TaIr₃O₈ (space group Cmmm) ([001] axis strained uniaxially by -2.25%) was studied in DFT (PBE), where its cell length a equals 6.579 angstrom, its b-axis length equals 6.688 angstrom, its lattice parameter c equals 6.149 angstrom, its calculated density equals 10.87 g/cm^3, its average nearest-neighbor distance equals 1.996 angstrom and its min. Ir–1NN distance equals 1.993 angstrom.